Simulation summary

Task: estimate the DD-PBE0 on HSE06 geometries result for Cu on a lattice site (CuSi) in Si-I (charge 0, spin 1/2, about Cs symmetry, nucleus: Si with 3 Si at 2.34 to 2.37 Å and 1 Cu at 2.37 Å, with the most spin, mean of 2 alike) (remark: not the lowest state that a search found; not HSE06's ground state; may be spin-contaminated; sensitive to the k-mesh; rough, as it's sensitive to the k-mesh; the isotropic part lacks core polarization).
Answer: A_iso(²⁹Si) -87.3 MHz and anisotropic HF interaction constant b for ²⁹Si (defined by A∥ = a + 2b) -21.6 MHz